## SSiZr in #67, O on the S site, under +1.6% of biaxial strain in the (110) plane, 1 in 8
DFT-PBEsol results
calculated electronic gap between occupied and empty levels: 0.000 eV

## Sn2SeTe in R-3m, neutral Sn vacancy, 28-atom cell
DFT-r2SCAN results
calculated electronic gap between occupied and empty levels: 0.000 eV

## ordered Mg2Sn0.5Ge0.5 in #123
DFT-PBE results
calculated electronic gap between occupied and empty levels: 0.000 eV

## ordered Si0.5Sn0.5 in #156, neutral Si-on-Sn antisite, 36-atom cell
DFT-PBE results
calculated electronic gap between occupied and empty levels: 0.062 eV

## beta-O7Si2Y2, neutral Si-site vacancy, 33-atom cell
PBEsol0 results
calculated electronic gap between occupied and empty levels: 3.516 eV
net spin magnetization integrated over the cell: 4 Bohr magnetons
maximum site-projected spin moment: 0.908 Bohr magnetons

## wurtzite InN in P63mc, O substituting for N, 1 in 18
r2SCAN+D3(BJ)-ATM results
calculated electronic gap between occupied and empty levels: 0.000 eV

## ordered In0.25Ga0.625Al0.125Se in #156, Hg on the Ga site (site 5 of 5), 1 in 20
rVV10 results
remark: doubtful: the moment doesn't fit the electron count, so bands are partly filled on this k-mesh
calculated electronic gap between occupied and empty levels: 0.000 eV

## stannite Cu2HgSiTe4, B on the Si site, 1 in 4
DFT-PBEsol results
calculated electronic gap between occupied and empty levels: 0.000 eV

## As3Ga6NP2 in #8
r2SCAN+D3(BJ) results
calculated electronic gap between occupied and empty levels: 0.015 eV

## Ge7Si in R3m, neutral Ge vacancy (site 2 of 7), 32-atom cell
DFT-r2SCAN results
calculated electronic gap between occupied and empty levels: 0.000 eV

## barium zirconium tin oxide (Ba2ZrSnO6) in #123, Nb on the Zr site, 1 in 4
vdW-DF-cx results
calculated electronic gap between occupied and empty levels: 0.000 eV

## In3GaSe4 in P3m1, Hg substituting for Ga, 1 in 4
DFT (LDA) results
calculated electronic gap between occupied and empty levels: 0.000 eV

## hafnium sulfide (HfS2), Sb on the S site in a sheet, 7.14% Sb
DFT-HSE06 results
calculated electronic gap between occupied and empty levels: 0.000 eV
maximum site-projected spin moment: 0.297 Bohr magnetons

## RbNa2BO3 in Pmmn, Si substituting for B, 1 in 4
DFT-PBE results
calculated electronic gap between occupied and empty levels: 0.813 eV

## tin silicide (Sn5Si) in #164
DFT-HSE06 results
calculated electronic gap between occupied and empty levels: 0.066 eV

## ClFeO in #13
rVV10 results
calculated electronic gap between occupied and empty levels: 0.116 eV

## ordered Sn0.125Ge0.125Si0.75 in #160, neutral Ge-site vacancy, 32-atom cell
GFN1-xTB (tight binding) results
calculated electronic gap between occupied and empty levels: 0.000 eV

## La2Ti2SiO9 in C2/m, neutral La vacancy (7-fold site), 28-atom cell
DFT-HSE06 results
calculated electronic gap between occupied and empty levels: 0.000 eV
net spin magnetization integrated over the cell: 3 Bohr magnetons
maximum site-projected spin moment: 0.691 Bohr magnetons

## SbTe in #164, Bi on the Sb site (site 3 of 3), 4.17% Bi
PBE+D3(BJ) results
calculated electronic gap between occupied and empty levels: 0.015 eV

## thortveitite-type As2Mg2O7 in #12, neutral interstitial O, 33-atom cell
DFT (LDA) results
calculated electronic gap between occupied and empty levels: 1.225 eV

## CGe2Si5 in #82, neutral Ge-on-Si antisite (next to 1 C), 32-atom cell
WC results
calculated electronic gap between occupied and empty levels: 0.177 eV

## Si in #12
DFT-PBEsol results
remark: doubtful: it relaxed to a cell whose proportions differ from the given one's by over 8%
calculated electronic gap between occupied and empty levels: 0.161 eV

## clausthalite (PbSe), neutral interstitial H atom, 32-atom cell
DFT-PBEsol results
calculated electronic gap between occupied and empty levels: 0.000 eV

## B1 NY
WC results
calculated electronic gap between occupied and empty levels: 0.141 eV

## Mg2SnSiN4 in I-4, Bi substituting for Mg (site 2 of 2), 1 in 8
DFT-PBEsol results
calculated electronic gap between occupied and empty levels: 0.000 eV

## zinc tin arsenide (ZnSnAs2) in #156, neutral Sn-site vacancy, 36-atom cell
DFT (LDA) results
calculated electronic gap between occupied and empty levels: 0.000 eV

## ordered Hf0.25Zr0.75SiS in #107
SCAN results
calculated electronic gap between occupied and empty levels: 0.000 eV

## beta-Ge3N4 in #176, C on the N site (site 1 of 2), 1 in 16
HSE06@PBE results
calculated electronic gap between occupied and empty levels: 2.055 eV
net spin magnetization integrated over the cell: 1 Bohr magnetons
maximum site-projected spin moment: 0.247 Bohr magnetons

## trigonal Te in P3121, neutral F interstitial, 27-atom cell
PW91 results
calculated electronic gap between occupied and empty levels: 0.000 eV

## ordered Ge0.75Si0.25 in #156
DFT-r2SCAN results
calculated electronic gap between occupied and empty levels: 0.183 eV

## InGa2As2Sb in Imm2, Si substituting for Ga, under -1% of biaxial strain in the (001) plane (on the ordered crystal's own axes), 10% Si
DFT-PBE results
calculated electronic gap between occupied and empty levels: 0.000 eV

## ordered Zr0.5Ti0.5SeTe, neutral Te-site vacancy (next to 2 Ti and 1 Zr) in a sheet, 36-atom cell
DFT-PBE results
calculated electronic gap between occupied and empty levels: 0.000 eV